Calculations on a surface Ni atom (bonded to H and 4 Si, and to Al of the adsorbate; 0.2 Å above the adsorbate-free surface's top heavy atom) beside reacted AlMe3 (split into C2H6Al (on Ni and Si) and CH3 (on Si)) on clean (010)-oriented NiSi surface (Pnma convention, b shorter than a and c) (coverage 0.89 per nm²) with PBEsol ΔSCF on r2SCAN+rVV10 geometries (remark: its lab check passed, but had no case like this; the thin slab distorts; the surface is metastable, as it has a lower form; its calibration, in a metal, may not carry over; other products may be lower) yield a core-level Ni 2p3/2 binding energy (from the Fermi level, calibrated to one measured line) of 853.28 eV.
Calculations on an O atom (bonded to 3 In; to 4 In without the defect; 2.99 Å from the defect) at an O vacancy (charge +2; the missing O was bonded to 2 In, 1 Ga and 1 Zn; nearest metals Ga at 2.1 Å, In at 2.4 Å, In at 2.5 Å, Zn at 2.7 Å and In at 3.0 Å) in a-In–Ga–Zn–O with cation ratio In:Ga:Zn = 4:2:3 with HSE06 on r2SCAN geometries (remark: such values missed their lab check; a learned potential made the glass) yield a quadrupole coupling C_Q of ¹⁷O of -3.68 MHz.
Calculations on the reaction Si2* → 2 Si* on Si-terminated PtSi(011) (axes b < a < c) with harmonic transition-state theory on RPBE//rev-vdW-DF2 yield a log10 of the forward rate constant in s⁻¹ (200 °C) of 7.5, a log10 of the forward rate constant in s⁻¹ (300 °C) of 8.5, a log10 of the forward rate constant in s⁻¹ (400 °C) of 9.2 and a log10 of the backward rate constant in s⁻¹ (300 °C, per site at unit coverages) of 9.1.
With r²SCAN, we obtain for an In atom (bonded to 6 O; 3.67 Å from the defect) at interstitial H (charge -1; as H on metal; nearest metals In at 1.8 Å, In at 2.1 Å, In at 2.8 Å, In at 2.8 Å and In at 2.8 Å) in a-In–Ga–Zn–O with cation ratio In:Ga:Zn = 10:1:1 (remark: not checked against measurements; a learned potential made the glass; usually not the lowest form at this charge; without the cell's charged background, about 0.2 eV higher per unit of positive charge; with the core hole its sign may differ) an initial-state In 1s binding-energy shift (relative to its element's mean in the defect-free film) of -0.36 eV and an initial-state In 1s binding-energy shift (relative to the same atom without the defect) of -0.01 eV.
With LAK with a full core hole on r2SCAN geometries, we obtain for an O atom (of a hydroxyl; neighbours Zn at 2.04 Å (which has 5 O), Zn at 2.09 Å (4 O), In at 2.15 Å (6 O); H at 1.028 Å; 1.03 Å from the defect) at interstitial H (charge +1; as a hydroxyl; nearest metals Zn at 2.5 Å, Zn at 2.7 Å, In at 2.7 Å, Zn at 2.7 Å and Ga at 2.8 Å) in a-In–Ga–Zn–O with cation ratio In:Ga:Zn = 1:3:6 (1 eV broadening, energy scale calibrated to ZnO's measured peak) (remark: not checked against measurements; a learned potential made the glass; includes a lasting rearrangement of the glass) a peak cross-section of the O K-edge absorption (the only peak) of 1.65 Mb.
With r²SCAN, we obtain for interstitial C in IrSi (Pnma) (most stable site, C next to 3 Ir and 2 Si) a vibrational energy ħω of C in the fixed host (lowest of three modes) of 47 meV, a vibrational energy ħω of C in the fixed host (middle of three modes) of 68 meV and a vibrational energy ħω of C in the fixed host (highest of three modes) of 103 meV.
With r2SCAN-D4/SMD//B3LYP-D4, we obtain for F⁻-induced Si–Ge bond scission in the SiGe model cluster SiHF2-GeH3 in water (3 further explicit waters, etchant at 1 mol/L, an alternative to the lowest path found, associative path) (remark: this method missed its lab check; rough, as a constrained structure stands in for a saddle; ωB97M-V's barriers for Ge and SiGe are far above those from measured etch rates) a Gibbs energy barrier at 25 °C (largest rise from the reactants or any minimum reached first) of 43.2 kJ/mol.
With r²SCAN, we obtain for a Ga atom (bonded to 4 O; 3.77 Å from the defect) at an O vacancy (charge 0; the missing O was bonded to 1 In, 1 Ga and 2 Zn; nearest metals In at 1.5 Å, Ga at 1.8 Å, Zn at 2.2 Å, Zn at 2.7 Å and Ga at 3.5 Å) in melt-quenched amorphous InGaZnO4 (quench rate 3 K/ps) (remark: not checked against measurements; a learned potential made the glass; includes a lasting rearrangement of the glass; with the core hole its sign may differ) an initial-state Ga 1s binding-energy shift (relative to its element's mean in the defect-free film) of -0.38 eV and an initial-state Ga 1s binding-energy shift (relative to the same atom without the defect) of -0.35 eV.
With r2SCAN on HSE06 geometries, we obtain for a Li_i center in m-hafnia (charge 0, spin 1/2, about C1 symmetry, nucleus: Hf with 7 O at 2.05 to 2.23 Å, 3.3 Å from the atom with the most spin) (remark: this charge is never the stable one) a net spin on the atom (in its Voronoi cell) of 0.034 electrons.
Calculations on a Ga atom (neighbours O at 1.86, 1.89, 2.01 and 2.07 Å; nearest metal Zn at 2.84 Å; 1.97 Å from the defect) with the most spin in its sphere at an O vacancy (charge +1; the missing O was bonded to 1 Ga and 3 Zn; nearest metals Ga at 2.0 Å, Zn at 2.1 Å, Zn at 2.3 Å, Zn at 2.4 Å and Zn at 3.5 Å) in non-crystalline Ga-Zn oxide of metal composition Ga:Zn = 1:2 with HSE06 on r2SCAN geometries (remark: a learned potential made the glass; this form is never the stable one in HSE06) yield a net s spin on the atom (in its PAW sphere) of 0.081 electrons, a net p spin on the atom (in its PAW sphere) of 0.069 electrons and a net d spin on the atom (in its PAW sphere) of 0.007 electrons.
With r2SCAN+rVV10, we obtain for one HF molecule in non-crystalline SiBCN with 8 atom % H (represented by Si28B24N54C8H10) (at one cell's lowest site, centred 2.58 Å from the nearest atom of the undisturbed glass, closest contact H to N 1.60 Å) (remark: not checked against measurements; the glass is a bond-switching model; for the intact gas, which may also react with the glass) a solution energy (from the free gas, negative if bound) of -0.88 eV and a zero-point correction to the solution energy of 0.06 eV.
With harmonic transition-state theory on optB88-vdW//rev-vdW-DF2, we obtain for the reaction Si(CH3)2(N(C(CH3)(NCH3))(CH3))* → Me-amd* + Si(CH3)2* on Cu(111) (Me-amd: N,N'-dimethylacetamidinate) (remark: the same calculation in rev-vdW-DF2 missed its lab check on barriers) a log10 of the forward rate constant in s⁻¹ (200 °C) of 6.4, a log10 of the forward rate constant in s⁻¹ (300 °C) of 7.5, a log10 of the forward rate constant in s⁻¹ (400 °C) of 8.4 and a log10 of the backward rate constant in s⁻¹ (300 °C, per site at unit coverages) of 10.8.